| formula | symmetry | case | functional | remark | result |
|---|---|---|---|---|---|
| rhombohedral C4Ti2VW | R-3m, rhombohedral | - | r²SCAN+SOC | - | D(E) averaged from about 0.4 eV below to about 0.4 eV above EF 0.359 states/eV per atom |
| trigonal AgF6Te | P-31c, trigonal | - | PBEsol+D3(BJ) | - | D(E) averaged from about 0.4 eV below to about 0.4 eV above EF 0.191 states/eV per atom |
| hexagonal PdSrTe | P-6m2, hexagonal | - | PET-MAD-S 1.6 (machine-learned potential) | - | cell volume per atom 26.7 Å3/atom |
| monoclinic Ag2In3Sn2 (110) | C2/m, monoclinic | film 8.4 angstroms in thickness | HSE06 | doubtful: it includes the strain energy of another functional's geometry | γ_surf 0.35 J m⁻² |
| trigonal CN2Nb2V | P3m1, trigonal | F_C (6-fold site), 1 of 8 replaced | r2SCAN | - | substitution energy E_sub -1.42 eV |
| monoclinic AlAs2Ga3Sb2 | Pm, monoclinic | - | r2SCAN | - | cell parameter a 7.232 angstrom; unit-cell parameter b 4.178 angstrom; unit-cell edge length c 7.244 angstrom |
| AgSn2TeSe3 | R-3m | neutral Sn-on-Te antisite, 28-atom cell | PBEsol+D3(BJ) | - | D(E) averaged from about 0.4 eV below to about 0.4 eV above EF 0.348 states/eV per atom |
| monoclinic CdSe6Sn5 | C2/m, monoclinic | neutral Se_Sn (site 3 of 3), 36-atom cell, chemical potentials of the pure elements | MACE-MPA-0 (machine-learned potential) | - | formation energy 1.12 eV |
| Fe2Ru2V3 | - | film with its surfaces parallel to the (0001) planes, ~12 Å thick, indexed on the ordered crystal's axes, outermost Fe replaced by Cu | GAM | doubtful | calculated bandgap energy 0.00 eV |
| trigonal Au5Cu3Sn8 | P3m1, trigonal | Pb_Sn (site 6 of 8), 1 of 24 replaced | HSE06 | - | substitution energy E_sub 0.23 eV |
| HfMoCN | P31m | - | HSE06 | - | stiffness matrix element C33 558.4 GPa; stiffness matrix element C44 132.4 GPa; νH 0.301 |
| rhombohedral S2SeTe2Zn5 (11-20) | R3m, rhombohedral | film 8.1 angstroms in thickness | HISS+SOC | doubtful: it includes the strain energy of another functional's geometry | γ_surf 0.26 J m⁻² |
| tetragonal Co2CuNb2 | P4/mbm, tetragonal | - | PET-OMat-S (machine-learned potential) | - | formation energy per atom -0.04 eV per atom |
| trigonal In2Mg6Pt | P31m, trigonal | Ag_In, 1 of 12 replaced | r2SCAN | - | cell parameter a 8.020 angstrom; unit-cell edge length c 3.370 angstrom; average of the 11 shortest interatomic distances from the doping site 3.040 angstrom; volumetric strain based on volume per atom -1.171 % |
| Nb4N5 | I4/m | (100) surface, 10.2 Å film | PBEsol | - | work function Φ 3.19 eV |
| K2Rb2CdP2 | R3m | - | PBEsol+D3(BJ) | - | bulk elastic modulus 21 GPa |
| monoclinic Cd3PbSe2Te2 | Cm, monoclinic | Bi_Te (next to 4 Cd), 1 of 8 replaced | rev-vdW-DF2 | doubtful: it includes the strain energy of another functional's geometry | substitution energy E_sub 1.49 eV |
| Zr2TiAl3 | P63/mmc | - | EAM (force field) | without LO-TO splitting | highest phonon wavenumber at q = 0 (without LO–TO splitting) 385 cm⁻¹ |
| monoclinic InN6Sc2Y3 | P2/m, monoclinic | neutral Sc_Y (site 1 of 2), 24-atom cell, chemical potentials of the pure elements | PBEsol | - | formation energy -0.39 eV |
| monoclinic Al2B3N6Sc | Cm, monoclinic | - | MACE-MPA-0+D3(BJ) (machine-learned potential) | - | isotropic shear modulus μ (Hill approximation) 82.23 GPa; Hill-averaged Young's modulus 219.5 GPa; νH 0.335 |
| hexagonal Ir6LaSn4 | P-6m2, hexagonal | neutral Ar_i, supercell of 33 atoms | r2SCAN | - | D(E) averaged from about 0.4 eV below to about 0.4 eV above EF 0.466 states/eV per atom |
| orthorhombic Al6CuTi | Cmmm, orthorhombic | neutral C_i, supercell of 32 atoms | PBEsol | - | D(E) averaged from about 0.4 eV below to about 0.4 eV above EF 0.416 states/eV per atom |
| triclinic Cl3CoCuI | P1, triclinic | - | HSE06 | - | net magnetization 0.67 μB per atom |
| orthorhombic AsF6H2LiO | Imma, orthorhombic | neutral Vac_H, supercell of 44 atoms | AM05 | - | total spin magnetic moment of the cell 1 μ_B |